Computed values

Co at the Σ5 (001) twist grain boundary in fcc Cu, 1.56 solute atoms per nm² / DFT-r2SCAN (remark: this method missed its lab check; the functionals disagree on the sign) / segregation energy at the most stable site, relative to the most stable site in bulk Cu (negative = bound): -0.07 eV
P21/c HfO2 with 6.25% of the cations replaced by Al and 6.25% by Nb, in-plane cell vectors of the polar phase's (001) plane scaled by +2% biaxial strain, own orientation of lowest energy, one special quasi-random Hf28Al2Nb2O64 cell / HSE06 on r2SCAN+rVV10 geometries (remark: not checked against measurements) / computed energy gap (counting any defect levels): 4.57 eV
InGaZnO4 (indium gallium zinc oxide) (P2/m), F–F defect pair (F_i–F_O), cation-ordered structure, O site coordinated by 2 Ga + 2 Zn (mean distance 1.99 Å), total magnetic moment 1 μB for q = +1 and 0 μB for q = 0 / HISS / configuration coordinate displacement ΔQ for the +1/0 transition: 4.14 amu^½ Å / ΔR_max between charge states +1 and 0: 0.40 angstrom
Ag atom dissolved interstitially in amorphous TiB2, relaxed from the largest voids, site-averaged / PBEsol on r2SCAN geometries (remark: not checked against measurements; a learned potential made the glass; the glass settled further at some sites) / solution energy with respect to elemental bulk Ag: 1.03 eV